Q: What does r²SCAN give for Al$_{10}$Ge$_{2}$O$_{19}$ (Cmc2$_{1}$) (remark: or more)?
A: The highest hole effective mass in any crystal direction is 50 mₑ.

Q: What does r²SCAN give for β-CdP$_{2}$?
A: The highest hole effective mass in any crystal direction is 1.25 mₑ, the separation ΔE between the top valence band and the next lower band at the hole band edge is 0.41 eV, the minimum energy spacing between the highest and second-highest valence bands near the band edge is 0.13 eV and the abs(E$_{v}$↑ − E$_{v}$↓) is 0.00 eV.

Q: What does r2SCAN+U+rVV10 give for Ca2Ni3O8 (C2/m) (remark: or more)?
A: The highest hole effective mass in any crystal direction is 50 mₑ.

Q: What does r²SCAN give for CuAlP$_{2}$S$_{6}$ (R3) (remark: or more)?
A: The highest hole effective mass in any crystal direction is 50 mₑ.

Q: What does r2SCAN+U give for Bi$_{2}$NiO$_{6}$ (P4$_{2}$/mnm)?
A: The highest hole effective mass in any crystal direction is 11.53 mₑ, the separation ΔE between the top valence band and the next lower band at the hole band edge is 0.07 eV, the minimum energy spacing between the highest and second-highest valence bands near the band edge is 0.00 eV and the abs(E$_{v}$↑ − E$_{v}$↓) is 0.00 eV.

Task: estimate the r²SCAN result for NbGe38Sb7I8 (R3).
Answer: highest hole effective mass in any crystal direction 2.16 mₑ, separation ΔE between the top valence band and the next lower band at the hole band edge 0.15 eV, minimum energy spacing between the highest and second-highest valence bands near the band edge 0.04 eV and abs(E$_{v}$↑ − E$_{v}$↓) 0.00 eV

Experimentally, ZnO (P63mc) has a hole mass of 0.59 m_e (wurtzite).
Q: What does r²SCAN give for wurtzite ZnO (P63mc)?
A: The highest hole effective mass in any crystal direction is 2.68 mₑ, the separation ΔE between the top valence band and the next lower band at the hole band edge is 0.00 eV, the minimum energy spacing between the highest and second-highest valence bands near the band edge is 0.00 eV and the abs(E$_{v}$↑ − E$_{v}$↓) is 0.00 eV.

Q: What does r2SCAN+rVV10 give for Sr$_{2}$Pr$_{2}$NiCrO$_{8}$ (Amm2) (remark: or more)?
A: The highest hole effective mass in any crystal direction is 50 mₑ.

Task: estimate the r2SCAN+rVV10 result for CaSmAlO$_{4}$ (I4mm) (remark: or more).
Answer: highest hole effective mass in any crystal direction 50 mₑ

Task: estimate the r²SCAN result for Mg$_{7}$SiN$_{6}$ (Ibam).
Answer: highest hole effective mass in any crystal direction 2.39 mₑ, separation ΔE between the top valence band and the next lower band at the hole band edge 0.37 eV, minimum energy spacing between the highest and second-highest valence bands near the band edge 0.17 eV and abs(E$_{v}$↑ − E$_{v}$↓) 0.00 eV

Task: estimate the a calculation of effective masses (r2SCAN on HSE06's structure, without spin-orbit coupling) result for BaGa$_{4}$O$_{7}$ (C2/c) (remark: or more).
Answer: highest hole effective mass in any crystal direction 50 mₑ

Q: What does r2SCAN+rVV10 give for TmP5 (P21/m)?
A: The highest hole effective mass in any crystal direction is 1.27 mₑ, the separation ΔE between the top valence band and the next lower band at the hole band edge is 0.25 eV, the minimum energy spacing between the highest and second-highest valence bands near the band edge is 0.18 eV and the abs(E$_{v}$↑ − E$_{v}$↓) is 0.00 eV.

Measurements on GaP (zincblende, F-43m) find a hole mass of 0.5 m_e (300 K).
Q: What does r²SCAN give for 2H-GaP?
A: The highest hole effective mass in any crystal direction is 0.89 mₑ, the separation ΔE between the top valence band and the next lower band at the hole band edge is 0.00 eV, the minimum energy spacing between the highest and second-highest valence bands near the band edge is 0.00 eV and the abs(E$_{v}$↑ − E$_{v}$↓) is 0.00 eV.

Q: What does r2SCAN+rVV10 give for Ba$_{3}$In$_{2}$O$_{5}$Cl$_{2}$ (I4/mmm) (remark: or more)?
A: The highest hole effective mass in any crystal direction is 50 mₑ.

Task: estimate the r²SCAN result for monoclinic Ga$_{2}$S$_{3}$.
Answer: highest hole effective mass in any crystal direction 7.97 mₑ, separation ΔE between the top valence band and the next lower band at the hole band edge 0.55 eV, minimum energy spacing between the highest and second-highest valence bands near the band edge 0.50 eV and abs(E$_{v}$↑ − E$_{v}$↓) 0.00 eV

Task: estimate the r²SCAN result for Ba$_{2}$Y$_{2}$O$_{5}$ (Pbam) (remark: or more).
Answer: highest hole effective mass in any crystal direction 50 mₑ

Q: What does r²SCAN give for ordered Ge$_{0.125}$Si$_{0.875}$ (P$\bar{4}$3m)?
A: The highest hole effective mass in any crystal direction is 0.31 mₑ, the separation ΔE between the top valence band and the next lower band at the hole band edge is 0.00 eV, the minimum energy spacing between the highest and second-highest valence bands near the band edge is 0.00 eV and the abs(E$_{v}$↑ − E$_{v}$↓) is 0.00 eV.

Task: estimate the r2SCAN+rVV10 result for Ca$_{2}$V$_{3}$O$_{8}$ (C2/m) (remark: or more).
Answer: highest hole effective mass in any crystal direction 50 mₑ

Q: What does r²SCAN give for ZnBe$_{2}$Te$_{3}$ (Cc)?
A: The highest hole effective mass in any crystal direction is 0.59 mₑ, the separation ΔE between the top valence band and the next lower band at the hole band edge is 0.01 eV, the minimum energy spacing between the highest and second-highest valence bands near the band edge is 0.00 eV and the abs(E$_{v}$↑ − E$_{v}$↓) is 0.00 eV.

Task: estimate the r2SCAN+rVV10 result for AgMg$_{2}$InTe$_{4}$ (I$\bar{4}$2m).
Answer: highest hole effective mass in any crystal direction 0.83 mₑ, separation ΔE between the top valence band and the next lower band at the hole band edge 0.00 eV, minimum energy spacing between the highest and second-highest valence bands near the band edge 0.00 eV and abs(E$_{v}$↑ − E$_{v}$↓) 0.00 eV

Q: What does r2SCAN+rVV10 give for brownmillerite-type Ca$_{2}$Al$_{2}$O$_{5}$ (remark: or more)?
A: The highest hole effective mass in any crystal direction is 50 mₑ.

Q: What does r²SCAN give for InAl$_{2}$As$_{3}$ (Cc)?
A: The highest hole effective mass in any crystal direction is 0.75 mₑ, the separation ΔE between the top valence band and the next lower band at the hole band edge is 0.01 eV, the minimum energy spacing between the highest and second-highest valence bands near the band edge is 0.00 eV and the abs(E$_{v}$↑ − E$_{v}$↓) is 0.00 eV.

Q: What does r2SCAN+rVV10 give for SrSbO$_{2}$Cl (Cmcm) (remark: or more)?
A: The highest hole effective mass in any crystal direction is 50 mₑ.

Task: estimate the a calculation of effective masses (r2SCAN on HSE06's structure, without spin-orbit coupling) result for CdAl$_{4}$O$_{7}$ (C2/c) (remark: or more).
Answer: highest hole effective mass in any crystal direction 50 mₑ